Simulation summary

Q: What does r2SCAN give for AlGaPtSc (C2/m, No. 12)?
A: The single-crystal elastic constant C11 is 221 GPa, the single-crystal elastic constant C12 is 84.2 GPa, the single-crystal elastic constant C13 is 77.0 GPa, the single-crystal elastic constant C22 is 222 GPa, the single-crystal elastic constant C23 is 115 GPa and the single-crystal elastic constant C33 is 161 GPa.

Q: What does r2SCAN+U give for NH₄NaMnP₂O₇·3H₂O (Cc, No. 9)?
A: The Mn quadrupolar coupling constant CQ (absolute value) is 18.6 MHz, the highest zero-field quadrupole resonance frequency of the Mn nuclei is 5.01 MHz, the zz component of the N electric-field-gradient tensor in its principal axis system is 0.79 ×10²¹ V/m², the η of the EFG at N is 0.65, the N quadrupolar coupling constant CQ (absolute value) is 0.388 MHz and the highest zero-field quadrupole resonance frequency of the N nuclei is 0.354 MHz.

Q: What does r2SCAN give for Bi₂PtRh (P3̄m1, No. 164)?
A: The imaginary part of the interband dielectric function at 0.5 eV is 46, the imaginary part of the interband dielectric function at 0.75 eV is 54, the imaginary part of the interband dielectric function at 1 eV is 51, the imaginary part of the interband dielectric function at 1.25 eV is 41, the imaginary part of the interband dielectric function at 1.5 eV is 27 and the imaginary part of the interband dielectric function at 2 eV is 17.

Q: What does r2SCAN give for BaAg2Al5 (Immm)?
A: The unscreened Drude plasma energy is 5.01 eV, the unscreened plasma energy (minimum over polarisation directions) is 4.19 eV, the lowest plasmon energy is 12.15 eV, the solar absorptance of an opaque sample is 38 %, the VLT (10 nm film) is 14 % and the energy width ΔE of the hyperbolic window is 0.00 eV.